Computed values

amorphous SiO2 with 4.1×10¹⁴ OH/cm², reaction Ru(PhEt)(Et-chd) → Ru(PhEt)* + Et-chd (Ru(PhEt)(Et-chd) = (1-ethyl-1,4-cyclohexadiene)(ethylbenzene)ruthenium) at a full inhibitor layer of (dimethylamino)trimethylsilane (bound by SiMe3(NMe2) + H* → SiC3H9* + C2H7N; 2.8 per nm²), lateral cell area 1.45 nm², under 10 Pa of gas / transition-state theory on HSE06-D3(BJ)//r²SCAN+rVV10 (remark: not checked against measurements; a higher saddle may lie on the way; crowded by its periodic images; from a constrained structure, not a true saddle; one patch of a glass that a learned potential made; other bonds change too; the constraint may raise the top; the slab has a lower form; the top is only rough; with estimated vibrations) / log10 of the site-normalised net rate (s⁻¹) at 150 °C, parallel reactions not considered -41.5 / log10 of the site-normalised net rate (s⁻¹) at 250 °C, parallel reactions not considered -34.0 / log10 of the site-normalised net rate (s⁻¹) at 350 °C, parallel reactions not considered -28.9